crystal & space group & case & theory & remark & direction-averaged hole mass m$_h$ (harmonic mean) [mₑ] \\
\hline
ZnGa$_2$Se$_2$S$_2$ & P$\bar{4}$2m & superlattice period 2 + 2 & DFT (r2SCAN) & doubtful & 0.835 \\
chalcopyrite AgInS$_2$ & I$\bar{4}$2d & - & DFT-PBEsol & doubtful: the gap is so narrow that the bands may be inverted & 0.150 \\